Compound; Space group; System; Method; Remark; Result
monoclinic Au6In2Sn; C2/m; (010) slab, 8.0-Å-thick slab; DFT-PBEsol; -; WF 4.71 eV
tetragonal CuNi5Te8; I-4m2; neutral nickel vacancy (4-fold site), 28-atom cell, chemical potentials of the pure elements; AM05; doubtful: it includes the strain energy of another functional's geometry; defect formation energy 0.28 eV